Computed values

| formula | space group | system | functional | remark | net spin moment [μB/atom] |
|---|---|---|---|---|---|
| cubic Co1 Cr2 Pb1 | Fm-3m | with the lattice vectors of Cr2CoGa | GGA-PBE | doubtful | 1.64 |